interstitial-type H defect near the boundary of non-crystalline HfO2 on non-crystalline SiO2, z = 4.0 Å into a-HfO2 (z = 0 at interface 2), nearest bonded atoms 1 O at q = +1 and 3 Hf at q = -1
functional: hybrid DFT (HSE06)
remark: one site in one model; a metastable level; the H stays a proton, with its electrons on the stack's own atoms; not converged with the cell's size; its depth differs with its charge; this method missed its lab check
ε(0/-1) − E_VBM, a-HfO2: 3.01 eV
thermodynamic transition level (0/-1), energy below the conduction band minimum of amorphous HfO2: 2.54 eV
ε(0/-1) − E_VBM, a-SiO2: 3.55 eV
thermodynamic transition level (0/-1), energy below the conduction band minimum of amorphous SiO2: 3.93 eV

near-interface oxygen vacancy in a-HfO2/a-Al2O3, d = 0.3 Å from interface 2 into a-Al2O3, first shell 1 Al / 2 Hf
functional: hybrid DFT (HSE06)
remark: one site in one model; the glass itself may hold the carrier; the defect moves or rebonds away from this site; not converged with the cell's size; a lower structure may be missing; this method missed its lab check
ε(+2/0) − E_VBM, a-HfO2: 4.78 eV
thermodynamic transition level (+2/0), energy below the conduction band minimum of amorphous HfO2: 0.78 eV
ε(+2/0) − E_VBM, a-Al2O3: 4.54 eV
thermodynamic transition level (+2/0), energy below the conduction band minimum of amorphous Al2O3: 0.89 eV